Calculated properties

According to WC, the (100) surface of TiCu3 (Pmmn) (8.5 Å film) has a theoretical E_gap of 0.00 eV.

According to MS2, Ti2BiSb (P21) (remark: doubtful: it includes the strain energy of another functional's geometry) has an enthalpy of formation of -0.40 eV atom⁻¹.

At the PBEsol level, As1 Sc1 Se1 (Pnma) (remark: without LO-TO splitting) shows a highest phonon wavenumber at q = 0 (without LO–TO splitting) of 290 cm^-1.

At the mBJ level, zircon-type ZrSiO₄ shows a theoretical largest gap near EF of 5.653 eV and a theoretical energy gap between occupied and unoccupied states of 5.653 eV. Measurements on ZrSiO4 (I41/amd) find a band gap of 6.5 eV (body-centred tetragonal, approximate).

According to optB86b-vdW, Al1 Mg1 Ni1 Ru1(110) surface (F-43m) (film thickness 16.8 Å) (remark: doubtful: it includes the strain energy of another functional's geometry) has a surface energy of 2.07 J/m².

At the mBEEF level, Ge2 Pd1 Y1(001) surface (Cmcm) (film thickness 6.4 Å) (remark: doubtful: it includes the strain energy of another functional's geometry) shows a surface energy of 1.05 J/m².

At the r2SCAN+SOC level, substitutional Mo on the Nb site (Mo_Nb) in a sheet of Nb2 Pd1 Te6 (substituted fraction x = 1/6) shows a work function Φ of 4.66 eV.

At the HSE06 level, Co1 Cu3 Ni1 (Cm) (remark: doubtful: the cell isn't fully relaxed) shows a net magnetization of 0.59 μ_B/atom.